Simulation summary

CaTe2 (space group Pa-3) (temperature: 600, bands: hse06, doping: 21) was studied in Boltzmann transport at a constant relaxation time (r2SCAN's bands fitted to HSE06's, with spin-orbit coupling), where its Seebeck coefficient at 600 K and an electron concentration of 10²¹ cm⁻³ in the constant relaxation time approximation equals -195 uV/K, its conductivity effective mass m*_c at 600 K for an electron concentration of 10²¹ cm⁻³ equals 4.99 m_0, its Fermi surface complexity factor at an electron concentration of 10²¹ cm⁻³ and 600 K equals 0.9, its maximum n-type power factor at 600 K (τ = 10 fs) equals 21.5 μW/(cm K²), its n-type PF_max (best axis, 600 K, τ = 10 fs) equals 21.5 μW/(cm K²) and its best-to-worst-axis S²σ ratio at 600 K, at the electron concentration that maximises the best-axis S²σ equals 1.0. IrPTe (space group P2_13) (temperature: 600, bands: hse06, doping: 21) was studied in Boltzmann transport at a constant relaxation time (r2SCAN's bands fitted to HSE06's, with spin-orbit coupling), where its Seebeck coefficient at 600 K and an electron concentration of 10²¹ cm⁻³ in the constant relaxation time approximation equals -59 uV/K, its conductivity effective mass m*_c at 600 K for an electron concentration of 10²¹ cm⁻³ equals 1.18 m_0, its Fermi surface complexity factor at an electron concentration of 10²¹ cm⁻³ and 600 K equals 0.8, its maximum n-type power factor at 600 K (τ = 10 fs) equals 8.4 μW/(cm K²), its n-type PF_max (best axis, 600 K, τ = 10 fs) equals 8.4 μW/(cm K²) and its best-to-worst-axis S²σ ratio at 600 K, at the electron concentration that maximises the best-axis S²σ equals 1.0. CaC2 (space group Pa-3) (temperature: 600, bands: hse06, doping: 21) was studied in Boltzmann transport at a constant relaxation time (r2SCAN's bands fitted to HSE06's, with spin-orbit coupling), where its Seebeck coefficient at 600 K and an electron concentration of 10²¹ cm⁻³ in the constant relaxation time approximation equals -81 uV/K, its conductivity effective mass m*_c at 600 K for an electron concentration of 10²¹ cm⁻³ equals 0.74 m_0, its Fermi surface complexity factor at an electron concentration of 10²¹ cm⁻³ and 600 K equals 2.7, its maximum n-type power factor at 600 K (τ = 10 fs) equals 28.0 μW/(cm K²), its n-type PF_max (best axis, 600 K, τ = 10 fs) equals 28.0 μW/(cm K²) and its best-to-worst-axis S²σ ratio at 600 K, at the electron concentration that maximises the best-axis S²σ equals 1.0. HfO2 (hafnia) (space group R-3) (temperature: 600, bands: hse06, doping: 21) was studied in Boltzmann transport at a constant relaxation time (r2SCAN's bands fitted to HSE06's, with spin-orbit coupling), where its Seebeck coefficient at 600 K and an electron concentration of 10²¹ cm⁻³ in the constant relaxation time approximation equals -233 uV/K, its conductivity effective mass m*_c at 600 K for an electron concentration of 10²¹ cm⁻³ equals 8.24 m_0, its Fermi surface complexity factor at an electron concentration of 10²¹ cm⁻³ and 600 K equals 0.7, its maximum n-type power factor at 600 K (τ = 10 fs) equals 18.5 μW/(cm K²), its n-type PF_max (best axis, 600 K, τ = 10 fs) equals 20.7 μW/(cm K²) and its best-to-worst-axis S²σ ratio at 600 K, at the electron concentration that maximises the best-axis S²σ equals 1.5. SrO2 (strontium peroxide) (space group Cmce) (temperature: 600, bands: hse06, doping: 21) was studied in Boltzmann transport at a constant relaxation time (r2SCAN's bands fitted to HSE06's, with spin-orbit coupling), where its Seebeck coefficient at 600 K and an electron concentration of 10²¹ cm⁻³ in the constant relaxation time approximation equals -246 uV/K, its conductivity effective mass m*_c at 600 K for an electron concentration of 10²¹ cm⁻³ equals 1.27 m_0, its Fermi surface complexity factor at an electron concentration of 10²¹ cm⁻³ and 600 K equals 13.2, its maximum n-type power factor at 600 K (τ = 10 fs) equals 134.5 μW/(cm K²), its n-type PF_max (best axis, 600 K, τ = 10 fs) equals 368.2 μW/(cm K²) and its best-to-worst-axis S²σ ratio at 600 K, at the electron concentration that maximises the best-axis S²σ equals 30.8. Within Boltzmann transport at a constant relaxation time (r2SCAN's bands fitted to HSE06's, with spin-orbit coupling), As2S3 (arsenic(III) sulfide) (space group P6_3) (temperature: 600, bands: hse06, doping: 21) is found to have a Seebeck coefficient at 600 K and an electron concentration of 10²¹ cm⁻³ in the constant relaxation time approximation of -159 uV/K, a conductivity effective mass m*_c at 600 K for an electron concentration of 10²¹ cm⁻³ of 1.02 m_0, a Fermi surface complexity factor at an electron concentration of 10²¹ cm⁻³ and 600 K of 5.9, a maximum n-type power factor at 600 K (τ = 10 fs) of 69.8 μW/(cm K²), an n-type PF_max (best axis, 600 K, τ = 10 fs) of 106.3 μW/(cm K²) and a best-to-worst-axis S²σ ratio at 600 K, at the electron concentration that maximises the best-axis S²σ of 2.1. Within Boltzmann transport at a constant relaxation time (r2SCAN's bands fitted to HSE06's, with spin-orbit coupling), full-Heusler Fe2TiGe (temperature: 600, bands: hse06, doping: 21) is found to have a Seebeck coefficient at 600 K and an electron concentration of 10²¹ cm⁻³ in the constant relaxation time approximation of -289 uV/K, a conductivity effective mass m*_c at 600 K for an electron concentration of 10²¹ cm⁻³ of 3.80 m_0, a Fermi surface complexity factor at an electron concentration of 10²¹ cm⁻³ and 600 K of 4.3, a maximum n-type power factor at 600 K (τ = 10 fs) of 62.1 μW/(cm K²), an n-type PF_max (best axis, 600 K, τ = 10 fs) of 62.1 μW/(cm K²) and a best-to-worst-axis S²σ ratio at 600 K, at the electron concentration that maximises the best-axis S²σ of 1.0. Li3P (lithium phosphide) (space group Fm-3m) (temperature: 600, bands: hse06, doping: 21) was studied in Boltzmann transport at a constant relaxation time (r2SCAN's bands fitted to HSE06's, with spin-orbit coupling), where its Seebeck coefficient at 600 K and an electron concentration of 10²¹ cm⁻³ in the constant relaxation time approximation equals -57 uV/K, its conductivity effective mass m*_c at 600 K for an electron concentration of 10²¹ cm⁻³ equals 0.49 m_0, its Fermi surface complexity factor at an electron concentration of 10²¹ cm⁻³ and 600 K equals 2.8, its maximum n-type power factor at 600 K (τ = 10 fs) equals 24.6 μW/(cm K²), its n-type PF_max (best axis, 600 K, τ = 10 fs) equals 24.6 μW/(cm K²) and its best-to-worst-axis S²σ ratio at 600 K, at the electron concentration that maximises the best-axis S²σ equals 1.0.